DFT results

crystal & symmetry & method & result \\
\hline
rhombohedral CaAl$_{9}$Bi$_{2}$Sb$_{7}$Te & R3m, No. 160 & r²SCAN & free path beyond which half of the heat is carried at 300 K by the Boltzmann equation in r2SCAN 106.1 nm; mean lattice thermal conductivity with one isotope of each element at 300 K by the Boltzmann equation in r2SCAN 13.84 W/(m K); share of the heat-carrying phonons' scattering that is by four-phonon collisions at 300 K by the Boltzmann equation in r2SCAN 23.2 % \\
rhombohedral potassium sodium nickel hydride K$_{2}$NaNi$_{3}$H$_{9}$ & R$\bar{3}$m, No. 166 & r²SCAN & free path beyond which half of the heat is carried at 300 K by the Boltzmann equation in r2SCAN 34.7 nm; share of the heat-carrying phonons' scattering that is by four-phonon collisions at 300 K by the Boltzmann equation in r2SCAN 12.0 % \\
tetragonal Ba$_{2}$GeSb$_{4}$S$_{10}$ & P4$_{2}$/mbc, No. 135 & r2SCAN+rVV10 & free path beyond which half of the heat is carried at 300 K by the Boltzmann equation in r2SCAN 20.0 nm; share of the heat-carrying phonons' scattering that is by four-phonon collisions at 300 K by the Boltzmann equation in r2SCAN 10.9 % \\
trigonal calcium ruthenium oxide CaRu$_{2}$O$_{6}$ & P$\bar{3}$1m, No. 162 & r²SCAN & free path beyond which half of the heat is carried at 300 K by the Boltzmann equation in r2SCAN 22.9 nm; share of the heat-carrying phonons' scattering that is by four-phonon collisions at 300 K by the Boltzmann equation in r2SCAN 5.1 %; ratio of the lattice thermal conductivity to the linear expansion at 300 K in r2SCAN 1.32 MW/m \\
orthorhombic lead zinc oxide PbZnO$_{2}$ & Pnma, No. 62 & r2SCAN+rVV10 & free path beyond which half of the heat is carried at 300 K by the Boltzmann equation in r2SCAN 15.8 nm; share of the heat-carrying phonons' scattering that is by four-phonon collisions at 300 K by the Boltzmann equation in r2SCAN 14.3 % \\
monoclinic ordered W$_{0.875}$Mo$_{0.125}$Te$_{2}$ & Pm, No. 6 & r2SCAN+rVV10 & free path beyond which half of the heat is carried at 300 K by the Boltzmann equation in r2SCAN 74.6 nm; share of the heat-carrying phonons' scattering that is by four-phonon collisions at 300 K by the Boltzmann equation in r2SCAN 3.0 % \\
orthorhombic In$_{2}$Ga$_{3}$O$_{6}$N & Pmma, No. 51 & r²SCAN & free path beyond which half of the heat is carried at 300 K by the Boltzmann equation in r2SCAN 76.1 nm; mean lattice thermal conductivity with one isotope of each element at 300 K by the Boltzmann equation in r2SCAN 14.89 W/(m K); share of the heat-carrying phonons' scattering that is by four-phonon collisions at 300 K by the Boltzmann equation in r2SCAN 4.3 % \\
orthorhombic yttrium aluminum oxide Y$_{3}$AlO$_{6}$ & Cmc2$_{1}$, No. 36 & r²SCAN & free path beyond which half of the heat is carried at 300 K by the Boltzmann equation in r2SCAN 41.1 nm; share of the heat-carrying phonons' scattering that is by four-phonon collisions at 300 K by the Boltzmann equation in r2SCAN 5.4 % \\